SiI4 adsorbed on bare monoclinic HfO2(-111), coverage 0.76 per nm², reacted: split into SiI3 (on Hf and O) and I (on Hf), 1 I-Si bond opened by ωB97M-V//r2SCAN+rVV10 (remark: not checked against measurements; other products may be lower) -> reactive adsorption energy from the gas (negative if exothermic) -3.57 eV
amorphous SiO2 with a surface OH density of 4.1 nm⁻², reaction O-H* + O-GaCl2* → (O)2GaCl* + HCl (later ligand exchange; following O-H* + GaCl3 → O-GaCl2* + HCl; the grafted Ga is bonded to one O and one OH of the surface), cell area 1.45 nm² by rev-vdW-DF2//r2SCAN+rVV10 (remark: not checked against measurements; one patch of a glass that a learned potential made) -> reaction energy (to the separated products, at the best site found) 1.70 eV
Ir(CH2CCH2)(CO)3(ads) on CH3C-precovered Ir(111) with a CH3C areal density of 6.2 × 10^14 cm⁻², supercell area of 1.61 nm² by optB88-vdW//rev-vdW-DF2 (remark: the same calculation in rev-vdW-DF2 missed its lab check on clean surfaces; an adsorbed state may be short-lived) -> formation energy (against Ir(s), CH4(g), H2O(g) and H2(g)) 7.85 eV, change in adsorption energy from the clean surface (positive if weaker) 2.03 eV
amorphous Ga-Zn oxide (Ga:Zn = 5:1), O atom (bonded to 3 Ga; 2.09 Å from the defect) at an O vacancy holding two H (charge 0; as two H on metals; the missing O was bonded to 3 Ga; nearest metals Ga at 1.7 Å, Ga at 1.9 Å, Ga at 2.0 Å, Ga at 3.2 Å and Zn at 3.2 Å) by HSE06 on r2SCAN geometries (remark: such values missed their lab check; a learned potential made the glass; includes a lasting rearrangement of the glass) -> quadrupole coupling C_Q of ¹⁷O 3.37 MHz
alpha-Al2O3 (R-3c), Zn on Al's site next to Zn on Al's site, in its lowest form at each charge by r2SCAN meta-GGA (remark: the spin is unsure; the supercell may bias an open shell's anisotropy; not checked against measurements) -> lowest principal value of the elastic dipole (positive if it expands the crystal) (charge +1, Fermi level at the valence band top) 9.3 eV, middle principal value of the elastic dipole (positive if it expands the crystal) (charge +1, Fermi level at the valence band top) 11.5 eV, highest principal value of the elastic dipole (positive if it expands the crystal) (charge +1, Fermi level at the valence band top) 17.7 eV